Computed values

free pair of neutral scandium and gold atoms, lowest electronic state found, head-on collision, by centre-of-mass energy
functional: scalar-relativistic r2SCAN
remark: not checked against measurements
minimum interatomic separation R$_{min}$ in a collision at 1000 eV: 0.637 Å
minimum interatomic separation R$_{min}$ in a collision at 3000 eV: 0.4522 Å

zinc(II) oxide (ZnO), interstitial phosphorus atom
functional: HSE06
remark: a lower state may be missing; a less sure level; may be too deep; the host's gap may be too narrow; the guest may have taken a host atom's site; this method missed its lab check
trap level E$_{t}$ − E$_{v}$ (+1/+4): 2.28 eV
trap depth E$_{c}$ − E$_{t}$ (+1/+4): 0.26 eV

gas-phase dissociative ionization e⁻ + IrCp(py) → IrCp⁺ + pyridine + 2 e⁻, py: pyridine
functional: r2SCAN-D4//ωB97X-D3(BJ)
remark: not checked against measurements
thermochemical threshold E$_{th}$(0 K): 10.13 eV

monoclinic hafnium dioxide in P2$_{1}$/c, interstitial tantalum atom, net spin 0 μB at charge +3 and 1 μB at charge +2
functional: HSE06 + one-dimensional multiphonon theory
remark: the spin is unsure; a lower electronic state was found; other routes probably dominate; such values missed their lab check badly, and real capture can be far faster
σ$_{n}$(T = 300 K) for direct multiphonon capture of an electron at a defect of charge +3: 5e-18 cm²
σ$_{n}$(T = 150 K) for direct multiphonon capture of an electron at a defect of charge +3: 1.4e-18 cm²
σ$_{n}$(T = 450 K) for direct multiphonon capture of an electron at a defect of charge +3: 2.3e-17 cm²
direct multiphonon electron capture coefficient at 300 K for the defect in charge state +3: 4.6e-11 cm³/s
E$_{σ}$ for electron capture near 300 K, initial charge state q = +3: 0.08 eV

hydrogenated amorphous carbon (a-C:H) with 36% H (modelled as C96H54), one CH4 molecule, at one cell's bottleneck, in a ring of 28 C atoms, centred 1.35 Å from the nearest atom of the undisturbed glass, closest contact H to H 1.75 Å
functional: PBE0-D3(BJ) on r2SCAN+rVV10 geometries
remark: not checked against measurements; the glass is a bond-switching model
energy barrier for permeation from the gas phase to the highest saddle point on the most favourable path through the glass: 2.33 eV
activation energy for diffusion, from the most stable site to the top of the easiest path through the glass: 1.96 eV

pristine Si(001)(2×1), band of the Si-Si stretch of SiH3 bonded to Si (one mode per cell) at the reacting site after the step Si2H6(g) → Si2H5* + H* (at the two atoms of one dimer (bare Si and bare C)), 2.4 nm² cell
functional: r2SCAN+rVV10
remark: the product may have lower forms
average interatomic distance in the bonds that stretch: 2.347 Å
interatomic force constant along the bond axis, from the Cartesian Hessian: 9.5 eV/Å²
proportion of the band due to the named motion: 64 %

substitutional Ti on the B site (Ti_B) in freestanding monolayer h-BN
functional: r2SCAN+rVV10
remark: depends on the cell's size; not checked against measurements
formation energy when neutral (from hcp Ti and α-B): 3.47 eV

dissociation of adsorbed CH$_{3}$OH into CH$_{2}$OH* and H* on Si-terminated CoSi$_{2}$(111)
functional: rev-vdW-DF2
remark: this method missed its lab check
E$_{TS}$ − E$_{IS}$, with the adsorbed reactant as initial state: 1.34 eV
energy of the activated complex relative to the reactant in the gas phase: 0.78 eV

monoclinic zirconium oxide in P2$_{1}$/c, interstitial hydrogen atom complexed with zirconium-site strontium, charge -1, C1 symmetry, local vibrational mode: the 2nd highest of 2, a bend or wag of H across its bond to O
functional: r2SCAN
remark: the structure may be metastable in r2SCAN
proportion of the vibrational mode's kinetic energy localised on the hydrogen of the defect: 0.95
mode kinetic energy fraction on O at 0.98 Å from the defect's H: 0.02

monoclinic molybdenum(V) fluoride (MoF$_{5}$) in C2/m
functional: RPBE//rev-vdW-DF2
remark: not checked against measurements; has imaginary modes; open d shells are described poorly without a U
Δ$_{f}$G at T = 200 °C, harmonic, referenced to Mo(s) + F$_{2}$(g) at p(F$_{2}$) = 1 bar: -2.078 eV atom⁻¹
Δ$_{f}$G at T = 300 °C, harmonic, referenced to Mo(s) + F$_{2}$(g) at p(F$_{2}$) = 1 bar: -2.017 eV atom⁻¹
Δ$_{f}$G at T = 400 °C, harmonic, referenced to Mo(s) + F$_{2}$(g) at p(F$_{2}$) = 1 bar: -1.956 eV atom⁻¹

breaking of the Si-O bond in a cluster model of SiO$_{2}$, Si(OH)$_{3}$-OSi(OH)$_{3}$, on reaction with HF$_{2}$⁻ in the aqueous phase, 6 further explicit waters, etchant at 1 mol/L, associative path
functional: PBE0-D3(BJ)/SMD//B3LYP-D4
remark: this method missed its lab check; the change with temperature is unreliable
log10 k (Eyring, per bond, k in s⁻¹, 80 °C, 1 M etchant): 4.9

reaction Ru(EtCp)(dmpd)* + H* → Ru(EtCp)* + Hdmpd* on Ru(0001) precovered with 10.1 H per nm², 1.59 nm² cell, Hdmpd: 2,4-dimethyl-1,3-pentadiene, dmpd: 2,4-dimethylpentadienyl
functional: harmonic transition-state theory on rev-vdW-DF2
remark: this method missed its lab check on clean surfaces' barriers; the barrier may be too high, as the path starts above the reactants' lowest state; the search may have missed a lower arrangement of the layer; the path may rise further; only an estimate, as no saddle converged; may be too fast, as any rise to the separated fragments isn't counted
common logarithm of the rate constant of the forward reaction in s⁻¹ per site, at 200 °C and unit coverages: -0.4
common logarithm of the rate constant of the forward reaction in s⁻¹ per site, at 300 °C and unit coverages: 2.1
common logarithm of the rate constant of the forward reaction in s⁻¹ per site, at 400 °C and unit coverages: 3.8